r2SCAN meta-GGA gives monoclinic Y4Ni3RuGa [Cm] a mean nearest-neighbour (NN) distance of nickel for a coordination number of 2 of 2.441 Å and a mean nearest-neighbour (NN) distance of ruthenium for a coordination number of 2 of 2.482 Å.